BCl$_{3}$ on Rh(211)
functional: r²SCAN+rVV10//rev-vdW-DF2
remark: the same calculation in rev-vdW-DF2 missed its lab check; the slab's lower magnetic state isn't used
adsorption energy (negative values indicate binding): -2.16 eV
formation energy E$_{f}$ with respect to gaseous HCl, BH$_{3}$ and H$_{2}$: -4.57 eV

Ti(OMe)4 adsorbed on bare NiAl(110), coverage 1.08 × 10¹⁴ cm⁻², molecular state
functional: r²SCAN+rVV10
remark: this method missed its lab check; counts from the monomer, though the vapour can be largely dimers
E$_{ads}$ (negative for stable adsorption): -2.57 eV